Relaxed structures from a DFT study of Si at the Σ9 (111)/(-1-15)[1-10] asymmetric tilt grain boundary in fcc Cu

They can include metastable forms and reference structures, such as a clean host or a free molecule. Learned potentials proposed many of the starting structures, and made any amorphous part.

A slab (Cu215Si), relaxed in r2SCAN with the first 36 atoms held:
216
Lattice="7.5851 0 0 0 13.1378 0 0 0 36.36" pbc="T T F"
Cu 0.634 2.524 16.839
Cu 3.162 2.524 16.839
Cu 5.69 2.524 16.839
Cu 1.898 9.424 17.022
Cu 4.426 9.424 17.022
Cu 6.955 9.424 17.022
Cu 0.634 4.901 17.358
Cu 3.162 4.901 17.358
Cu 5.69 4.901 17.358
Cu 0.634 11.555 17.568
Cu 3.162 11.555 17.568
Cu 5.69 11.555 17.568
Cu 1.898 0.599 17.704
Cu 4.426 0.599 17.704
Cu 6.955 0.599 17.704
Cu 0.634 7.413 17.713
Cu 3.162 7.413 17.713
Cu 5.69 7.413 17.713
Cu 1.898 3.541 19.184
Cu 4.426 3.541 19.184
Cu 6.955 3.541 19.184
Cu 0.634 10.026 19.457
Cu 3.162 10.026 19.457
Cu 5.69 10.026 19.457
Cu 0.634 1.389 19.61
Cu 3.162 1.389 19.61
Cu 5.69 1.389 19.61
Cu 0.634 5.734 19.612
Cu 3.162 5.734 19.612
Cu 5.69 5.734 19.612
Cu 1.898 12.249 19.642
Cu 4.426 12.249 19.642
Cu 6.955 12.249 19.642
Cu 1.898 7.91 19.709
Cu 4.426 7.91 19.709
Cu 6.955 7.91 19.709
Cu 3.142 5.718 6.515
Cu 5.742 5.715 6.514
Cu 1.918 11.892 6.501
Cu 4.445 11.886 6.505
Cu 6.971 11.891 6.502
Si 0.65 5.716 6.564
Cu 1.89 7.904 6.805
Cu 4.437 7.913 6.792
Cu 6.982 7.906 6.803
Cu 1.918 1.252 7.042
Cu 4.447 1.254 7.043
Cu 6.976 1.251 7.041
Cu 1.901 3.776 7.579
Cu 4.446 3.773 7.602
Cu 6.992 3.777 7.579
Cu 0.652 10.044 7.565
Cu 3.178 10.028 7.555
Cu 5.712 10.027 7.555
Cu 0.652 12.706 8.393
Cu 3.18 12.709 8.394
Cu 5.708 12.707 8.393
Cu 4.442 6.153 8.519
Cu 1.906 6.163 8.584
Cu 6.978 6.164 8.583
Cu 0.652 2.048 9.011
Cu 3.176 2.06 9.002
Cu 5.713 2.059 9.003
Cu 4.446 8.543 9.14
Cu 1.919 8.559 9.155
Cu 6.974 8.559 9.154
Cu 1.914 10.965 9.681
Cu 4.442 10.959 9.675
Cu 6.97 10.966 9.68
Cu 0.649 4.409 9.78
Cu 3.182 4.412 9.772
Cu 5.701 4.413 9.771
Cu 1.914 0.305 10.427
Cu 4.443 0.31 10.421
Cu 6.97 0.306 10.427
Cu 0.649 6.9 10.603
Cu 3.188 6.885 10.58
Cu 5.696 6.885 10.58
Cu 1.912 2.713 11.114
Cu 4.439 2.709 11.117
Cu 6.966 2.713 11.113
Cu 0.647 9.305 11.185
Cu 3.179 9.296 11.179
Cu 5.701 9.295 11.18
Cu 3.172 11.705 11.746
Cu 5.699 11.705 11.745
Cu 1.909 5.148 11.829
Cu 4.436 5.143 11.829
Cu 6.964 5.148 11.829
Cu 0.643 11.708 11.751
Cu 0.644 1.032 12.506
Cu 3.171 1.031 12.507
Cu 5.702 1.031 12.506
Cu 1.913 7.627 12.665
Cu 4.436 7.627 12.672
Cu 6.959 7.626 12.665
Cu 0.642 3.452 13.185
Cu 3.17 3.451 13.185
Cu 5.699 3.451 13.185
Cu 1.906 10.015 13.233
Cu 4.433 10.013 13.233
Cu 6.959 10.014 13.233
Cu 1.903 12.435 13.773
Cu 4.432 12.434 13.77
Cu 6.96 12.433 13.773
Cu 0.639 5.856 13.871
Cu 3.168 5.854 13.868
Cu 5.696 5.855 13.868
Cu 1.905 1.811 14.595
Cu 4.434 1.81 14.594
Cu 6.962 1.811 14.594
Cu 0.64 8.386 14.809
Cu 3.169 8.388 14.821
Cu 5.696 8.388 14.82
Cu 1.901 4.141 15.293
Cu 4.429 4.139 15.296
Cu 6.957 4.141 15.294
Cu 0.632 10.786 15.259
Cu 3.162 10.787 15.258
Cu 5.688 10.788 15.258
Cu 0.639 0.059 15.726
Cu 3.167 0.058 15.726
Cu 5.695 0.058 15.726
Cu 1.901 6.533 15.861
Cu 4.429 6.531 15.859
Cu 6.957 6.533 15.861
Cu 0.64 2.892 21.511
Cu 3.168 2.892 21.511
Cu 5.697 2.892 21.511
Cu 1.904 0.658 21.645
Cu 4.432 0.658 21.645
Cu 6.96 0.659 21.645
Cu 1.903 5.022 21.62
Cu 4.432 5.021 21.62
Cu 6.961 5.022 21.62
Cu 1.903 9.426 21.643
Cu 4.432 9.426 21.642
Cu 6.961 9.426 21.642
Cu 0.639 7.207 21.716
Cu 3.167 7.206 21.715
Cu 5.696 7.206 21.715
Cu 0.639 11.579 21.662
Cu 3.167 11.579 21.663
Cu 5.696 11.579 21.663
Cu 1.912 2.145 23.637
Cu 4.441 2.144 23.637
Cu 6.969 2.145 23.637
Cu 0.647 4.31 23.671
Cu 3.175 4.31 23.671
Cu 5.704 4.31 23.67
Cu 1.91 6.489 23.738
Cu 4.439 6.489 23.737
Cu 6.967 6.489 23.738
Cu 0.647 8.694 23.724
Cu 3.176 8.694 23.722
Cu 5.705 8.694 23.722
Cu 1.911 10.879 23.722
Cu 4.439 10.879 23.722
Cu 6.968 10.879 23.722
Cu 0.647 13.074 23.698
Cu 3.175 13.074 23.698
Cu 5.704 13.074 23.698
Cu 0.647 1.407 25.727
Cu 3.176 1.407 25.727
Cu 5.704 1.407 25.727
Cu 1.911 3.589 25.738
Cu 4.44 3.589 25.738
Cu 6.968 3.589 25.738
Cu 0.647 5.767 25.782
Cu 3.175 5.767 25.781
Cu 5.703 5.767 25.781
Cu 1.911 7.962 25.786
Cu 4.44 7.962 25.785
Cu 6.968 7.962 25.786
Cu 0.647 10.155 25.784
Cu 3.175 10.155 25.783
Cu 5.703 10.155 25.783
Cu 1.911 12.349 25.768
Cu 4.439 12.349 25.768
Cu 6.968 12.349 25.768
Cu 1.921 0.682 27.801
Cu 4.45 0.682 27.801
Cu 6.978 0.682 27.801
Cu 0.656 2.867 27.799
Cu 3.185 2.867 27.799
Cu 5.713 2.867 27.799
Cu 1.92 5.049 27.828
Cu 4.449 5.049 27.828
Cu 6.977 5.049 27.828
Cu 0.657 7.24 27.841
Cu 3.185 7.24 27.841
Cu 5.713 7.239 27.841
Cu 1.92 9.431 27.84
Cu 4.449 9.431 27.84
Cu 6.977 9.431 27.84
Cu 0.656 11.624 27.828
Cu 3.185 11.624 27.827
Cu 5.713 11.624 27.827
Cu 1.925 2.14 29.846
Cu 4.453 2.139 29.846
Cu 6.981 2.139 29.846
Cu 0.66 4.322 29.863
Cu 3.188 4.322 29.864
Cu 5.717 4.322 29.864
Cu 1.925 6.511 29.88
Cu 4.453 6.511 29.88
Cu 6.982 6.511 29.88
Cu 0.66 8.704 29.882
Cu 3.188 8.704 29.883
Cu 5.717 8.704 29.882
Cu 1.925 10.899 29.873
Cu 4.453 10.899 29.872
Cu 6.981 10.899 29.872
Cu 0.661 13.092 29.852
Cu 3.19 13.092 29.852
Cu 5.718 13.092 29.852

A slab (Cu215Si), relaxed in r2SCAN with the first 36 atoms held:
216
Lattice="7.5851 0 0 0 13.1378 0 0 0 36.36" pbc="T T F"
Cu 0.634 2.524 16.839
Cu 3.162 2.524 16.839
Cu 5.69 2.524 16.839
Cu 1.898 9.424 17.022
Cu 4.426 9.424 17.022
Cu 6.955 9.424 17.022
Cu 0.634 4.901 17.358
Cu 3.162 4.901 17.358
Cu 5.69 4.901 17.358
Cu 0.634 11.555 17.568
Cu 3.162 11.555 17.568
Cu 5.69 11.555 17.568
Cu 1.898 0.599 17.704
Cu 4.426 0.599 17.704
Cu 6.955 0.599 17.704
Cu 0.634 7.413 17.713
Cu 3.162 7.413 17.713
Cu 5.69 7.413 17.713
Cu 1.898 3.541 19.184
Cu 4.426 3.541 19.184
Cu 6.955 3.541 19.184
Cu 0.634 10.026 19.457
Cu 3.162 10.026 19.457
Cu 5.69 10.026 19.457
Cu 0.634 1.389 19.61
Cu 3.162 1.389 19.61
Cu 5.69 1.389 19.61
Cu 0.634 5.734 19.612
Cu 3.162 5.734 19.612
Cu 5.69 5.734 19.612
Cu 1.898 12.249 19.642
Cu 4.426 12.249 19.642
Cu 6.955 12.249 19.642
Cu 1.898 7.91 19.709
Cu 4.426 7.91 19.709
Cu 6.955 7.91 19.709
Cu 0.651 5.728 6.535
Cu 3.18 5.728 6.535
Cu 5.708 5.729 6.534
Cu 1.917 11.899 6.5
Cu 4.446 11.899 6.5
Cu 6.974 11.899 6.5
Cu 1.913 7.932 6.804
Cu 4.442 7.932 6.804
Cu 6.97 7.932 6.804
Cu 1.919 1.253 7.047
Cu 4.447 1.253 7.047
Cu 6.976 1.253 7.046
Cu 1.914 3.771 7.612
Cu 4.442 3.771 7.612
Cu 6.971 3.771 7.612
Cu 0.653 10.051 7.573
Cu 3.182 10.051 7.573
Cu 5.71 10.05 7.572
Cu 0.652 12.705 8.397
Cu 3.18 12.705 8.397
Cu 5.709 12.705 8.397
Cu 1.916 6.164 8.544
Cu 4.444 6.164 8.545
Cu 6.972 6.164 8.545
Cu 0.651 2.051 9.014
Cu 3.179 2.051 9.014
Cu 5.708 2.051 9.013
Cu 1.918 8.556 9.153
Cu 4.447 8.556 9.153
Cu 6.974 8.556 9.153
Cu 1.914 10.964 9.687
Cu 4.442 10.964 9.687
Cu 6.97 10.964 9.687
Cu 0.648 4.418 9.776
Cu 3.177 4.418 9.776
Cu 5.705 4.418 9.776
Cu 1.913 0.307 10.43
Cu 4.441 0.307 10.43
Cu 6.97 0.307 10.43
Cu 0.65 6.887 10.573
Cu 3.178 6.886 10.573
Cu 5.706 6.886 10.573
Cu 1.91 2.714 11.117
Cu 4.438 2.714 11.117
Cu 6.966 2.714 11.117
Cu 0.647 9.298 11.182
Cu 3.176 9.298 11.182
Cu 5.704 9.298 11.183
Cu 1.908 5.148 11.834
Cu 4.436 5.148 11.834
Cu 6.965 5.148 11.834
Cu 0.643 11.707 11.753
Cu 3.171 11.707 11.753
Cu 5.699 11.707 11.752
Cu 0.642 1.032 12.511
Cu 3.171 1.031 12.511
Cu 5.699 1.032 12.511
Cu 1.908 7.622 12.656
Cu 4.437 7.621 12.656
Cu 6.965 7.621 12.656
Cu 0.641 3.452 13.186
Cu 3.169 3.452 13.186
Cu 5.698 3.452 13.186
Cu 1.904 10.011 13.233
Cu 4.432 10.012 13.232
Cu 6.961 10.012 13.233
Cu 1.902 12.432 13.775
Cu 4.43 12.432 13.775
Cu 6.958 12.432 13.775
Cu 0.639 5.857 13.872
Cu 3.168 5.857 13.872
Cu 5.696 5.856 13.872
Cu 1.904 1.812 14.596
Cu 4.432 1.812 14.596
Cu 6.96 1.812 14.596
Cu 0.64 8.385 14.808
Cu 3.169 8.385 14.807
Cu 5.697 8.385 14.807
Cu 1.901 4.142 15.294
Cu 4.429 4.142 15.294
Cu 6.958 4.142 15.295
Cu 0.632 10.785 15.259
Cu 3.16 10.785 15.259
Cu 5.689 10.785 15.259
Cu 0.638 0.059 15.726
Cu 3.166 0.059 15.726
Cu 5.695 0.058 15.726
Cu 1.901 6.535 15.861
Cu 4.429 6.535 15.862
Cu 6.957 6.535 15.862
Cu 0.639 2.893 21.508
Cu 3.17 2.892 21.508
Cu 5.697 2.893 21.507
Cu 1.903 0.655 21.641
Cu 4.432 0.656 21.643
Cu 6.96 0.657 21.643
Cu 1.903 5.021 21.618
Cu 4.433 5.023 21.62
Cu 6.958 5.021 21.62
Cu 1.903 9.423 21.644
Cu 4.432 9.424 21.645
Cu 6.96 9.424 21.645
Cu 0.637 7.205 21.718
Cu 3.167 7.205 21.718
Cu 5.696 7.206 21.719
Cu 0.638 11.575 21.66
Cu 3.167 11.575 21.66
Cu 5.696 11.578 21.664
Cu 1.914 2.144 23.626
Cu 4.445 2.146 23.631
Cu 6.969 2.147 23.631
Cu 0.644 4.311 23.667
Cu 3.179 4.311 23.666
Cu 5.704 4.31 23.674
Cu 1.912 6.487 23.739
Cu 4.441 6.488 23.743
Cu 6.967 6.487 23.743
Cu 0.649 8.693 23.727
Cu 3.177 8.694 23.727
Cu 5.706 8.694 23.726
Cu 1.911 10.878 23.723
Cu 4.44 10.88 23.725
Cu 6.969 10.879 23.725
Cu 0.648 13.07 23.691
Cu 3.177 13.07 23.692
Cu 5.705 13.076 23.699
Cu 0.646 1.407 25.706
Cu 3.181 1.407 25.707
Cu 5.706 1.413 25.726
Cu 1.913 3.592 25.719
Cu 4.441 3.587 25.745
Cu 6.97 3.589 25.744
Cu 0.647 5.765 25.783
Cu 3.178 5.766 25.784
Cu 5.705 5.765 25.793
Cu 1.913 7.959 25.79
Cu 4.441 7.962 25.791
Cu 6.969 7.961 25.79
Cu 0.648 10.156 25.789
Cu 3.176 10.156 25.789
Cu 5.704 10.154 25.787
Cu 6.971 12.349 25.767
Cu 1.913 12.351 25.767
Cu 4.441 12.351 25.767
Cu 1.921 0.696 27.782
Cu 4.453 0.679 27.79
Cu 6.973 0.679 27.79
Cu 0.666 2.858 27.784
Cu 3.174 2.859 27.783
Cu 5.713 2.861 27.815
Cu 4.442 5.038 27.838
Cu 6.983 5.039 27.838
Cu 1.92 5.054 27.822
Cu 0.654 7.238 27.845
Cu 3.187 7.238 27.845
Cu 5.713 7.234 27.848
Cu 1.92 9.428 27.842
Cu 4.448 9.431 27.845
Cu 6.977 9.43 27.845
Cu 0.659 11.633 27.835
Cu 3.182 11.632 27.835
Cu 5.713 11.62 27.828
Cu 5.718 13.096 29.84
Si 1.924 2.138 29.864
Cu 4.435 2.135 29.86
Cu 6.999 2.135 29.861
Cu 0.677 4.289 29.882
Cu 3.173 4.287 29.882
Cu 5.717 4.316 29.862
Cu 1.925 6.506 29.877
Cu 4.448 6.497 29.881
Cu 6.988 6.495 29.88
Cu 0.658 8.704 29.882
Cu 3.191 8.705 29.882
Cu 5.717 8.703 29.881
Cu 1.925 10.901 29.87
Cu 4.448 10.913 29.871
Cu 6.986 10.911 29.871
Cu 0.676 13.122 29.864
Cu 3.174 13.121 29.864

A slab (Cu215Si), relaxed in r2SCAN with the first 36 atoms held:
216
Lattice="7.5851 0 0 0 13.1378 0 0 0 36.36" pbc="T T F"
Cu 0.634 2.524 16.839
Cu 3.162 2.524 16.839
Cu 5.69 2.524 16.839
Cu 1.898 9.424 17.022
Cu 4.426 9.424 17.022
Cu 6.955 9.424 17.022
Cu 0.634 4.901 17.358
Cu 3.162 4.901 17.358
Cu 5.69 4.901 17.358
Cu 0.634 11.555 17.568
Cu 3.162 11.555 17.568
Cu 5.69 11.555 17.568
Cu 1.898 0.599 17.704
Cu 4.426 0.599 17.704
Cu 6.955 0.599 17.704
Cu 0.634 7.413 17.713
Cu 3.162 7.413 17.713
Cu 5.69 7.413 17.713
Cu 1.898 3.541 19.184
Cu 4.426 3.541 19.184
Cu 6.955 3.541 19.184
Cu 0.634 10.026 19.457
Cu 3.162 10.026 19.457
Cu 5.69 10.026 19.457
Cu 0.634 1.389 19.61
Cu 3.162 1.389 19.61
Cu 5.69 1.389 19.61
Cu 0.634 5.734 19.612
Cu 3.162 5.734 19.612
Cu 5.69 5.734 19.612
Cu 1.898 12.249 19.642
Cu 4.426 12.249 19.642
Cu 6.955 12.249 19.642
Cu 1.898 7.91 19.709
Cu 4.426 7.91 19.709
Cu 6.955 7.91 19.709
Cu 0.648 5.706 6.533
Cu 3.179 5.706 6.533
Cu 5.706 5.713 6.533
Cu 4.388 11.93 6.471
Cu 7.032 11.929 6.471
Si 1.918 11.854 6.559
Cu 1.911 7.896 6.8
Cu 4.444 7.919 6.797
Cu 6.96 7.92 6.798
Cu 1.92 1.181 7.03
Cu 4.46 1.275 7.048
Cu 6.965 1.276 7.049
Cu 0.66 10.037 7.533
Cu 3.176 10.035 7.531
Cu 1.913 3.737 7.597
Cu 4.443 3.766 7.617
Cu 6.971 3.765 7.617
Cu 5.71 10.08 7.554
Cu 0.649 12.711 8.432
Cu 3.186 12.711 8.432
Cu 5.71 12.689 8.369
Cu 1.914 6.145 8.541
Cu 4.441 6.161 8.541
Cu 6.971 6.161 8.541
Cu 0.654 2.049 9.014
Cu 3.177 2.048 9.014
Cu 5.707 2.04 9.026
Cu 1.918 8.543 9.143
Cu 4.446 8.56 9.136
Cu 6.975 8.56 9.137
Cu 1.914 10.956 9.664
Cu 4.446 10.958 9.679
Cu 6.967 10.958 9.679
Cu 0.648 4.416 9.776
Cu 3.176 4.415 9.776
Cu 5.705 4.414 9.775
Cu 1.913 0.317 10.45
Cu 4.45 0.304 10.437
Cu 6.961 0.305 10.436
Cu 0.649 6.885 10.568
Cu 3.179 6.885 10.568
Cu 5.707 6.886 10.565
Cu 1.909 2.717 11.121
Cu 4.437 2.711 11.119
Cu 6.967 2.712 11.12
Cu 0.648 9.297 11.173
Cu 3.173 9.298 11.173
Cu 5.703 9.294 11.176
Cu 0.645 11.702 11.742
Cu 3.169 11.702 11.742
Cu 5.699 11.7 11.744
Cu 1.907 5.149 11.834
Cu 4.436 5.148 11.833
Cu 6.963 5.148 11.832
Cu 0.64 1.032 12.516
Cu 3.172 1.032 12.516
Cu 5.699 1.035 12.523
Cu 4.436 7.623 12.649
Cu 6.967 7.623 12.649
Cu 1.91 7.62 12.651
Cu 0.64 3.453 13.188
Cu 3.171 3.454 13.189
Cu 5.698 3.454 13.19
Cu 1.904 10.007 13.232
Cu 4.433 10.009 13.23
Cu 6.96 10.009 13.23
Cu 1.902 12.428 13.773
Cu 4.43 12.428 13.767
Cu 6.959 12.428 13.767
Cu 0.639 5.858 13.872
Cu 3.17 5.859 13.872
Cu 5.697 5.861 13.87
Cu 1.904 1.811 14.597
Cu 4.432 1.812 14.602
Cu 6.961 1.813 14.602
Cu 0.639 8.383 14.805
Cu 3.17 8.384 14.806
Cu 5.697 8.383 14.806
Cu 1.901 4.143 15.294
Cu 4.43 4.143 15.295
Cu 6.956 4.144 15.295
Cu 0.631 10.783 15.258
Cu 3.162 10.783 15.258
Cu 5.689 10.782 15.26
Cu 0.637 0.055 15.725
Cu 3.167 0.055 15.725
Cu 5.695 0.053 15.723
Cu 1.901 6.536 15.861
Cu 4.429 6.534 15.863
Cu 6.957 6.535 15.863
Cu 0.639 2.892 21.511
Cu 3.167 2.892 21.511
Cu 5.696 2.893 21.51
Cu 1.903 0.659 21.646
Cu 4.431 0.659 21.645
Cu 6.96 0.659 21.645
Cu 1.903 5.022 21.62
Cu 4.431 5.022 21.62
Cu 6.959 5.022 21.62
Cu 1.905 9.426 21.642
Cu 4.433 9.426 21.642
Cu 6.962 9.426 21.642
Cu 0.639 7.206 21.716
Cu 3.167 7.206 21.716
Cu 5.696 7.206 21.716
Cu 0.64 11.579 21.663
Cu 3.168 11.579 21.663
Cu 5.696 11.579 21.662
Cu 1.913 2.145 23.638
Cu 4.441 2.145 23.636
Cu 6.969 2.145 23.636
Cu 0.647 4.311 23.67
Cu 3.175 4.311 23.67
Cu 5.703 4.311 23.671
Cu 1.91 6.49 23.738
Cu 4.438 6.49 23.739
Cu 6.967 6.489 23.739
Cu 0.647 8.694 23.722
Cu 3.176 8.695 23.722
Cu 5.704 8.694 23.722
Cu 1.911 10.879 23.723
Cu 4.439 10.879 23.722
Cu 6.968 10.879 23.722
Cu 0.647 13.074 23.698
Cu 3.176 13.074 23.698
Cu 5.704 13.074 23.697
Cu 0.647 1.408 25.727
Cu 3.176 1.408 25.727
Cu 5.704 1.408 25.726
Cu 1.911 3.59 25.738
Cu 4.44 3.589 25.738
Cu 6.968 3.589 25.738
Cu 0.647 5.768 25.782
Cu 3.176 5.768 25.782
Cu 5.704 5.768 25.782
Cu 1.912 7.963 25.786
Cu 4.44 7.963 25.786
Cu 6.968 7.963 25.786
Cu 0.646 10.155 25.784
Cu 3.175 10.155 25.784
Cu 5.703 10.155 25.783
Cu 1.91 12.349 25.768
Cu 4.439 12.35 25.768
Cu 6.967 12.349 25.767
Cu 1.921 0.683 27.8
Cu 4.45 0.683 27.801
Cu 6.978 0.683 27.801
Cu 0.656 2.867 27.799
Cu 3.184 2.867 27.799
Cu 5.713 2.867 27.799
Cu 1.92 5.049 27.829
Cu 4.449 5.049 27.828
Cu 6.977 5.049 27.828
Cu 0.657 7.24 27.842
Cu 3.185 7.24 27.842
Cu 5.713 7.24 27.841
Cu 1.92 9.431 27.841
Cu 4.449 9.432 27.841
Cu 6.977 9.431 27.841
Cu 0.656 11.624 27.827
Cu 3.185 11.624 27.828
Cu 5.713 11.624 27.828
Cu 1.925 2.14 29.846
Cu 4.453 2.14 29.846
Cu 6.982 2.14 29.846
Cu 0.66 4.322 29.864
Cu 3.188 4.322 29.864
Cu 5.717 4.322 29.863
Cu 1.925 6.512 29.881
Cu 4.454 6.512 29.881
Cu 6.981 6.512 29.881
Cu 0.66 8.705 29.883
Cu 3.189 8.705 29.883
Cu 5.717 8.705 29.884
Cu 1.925 10.9 29.873
Cu 4.453 10.9 29.873
Cu 6.981 10.9 29.873
Cu 0.661 13.093 29.852
Cu 3.189 13.093 29.852
Cu 5.718 13.093 29.852
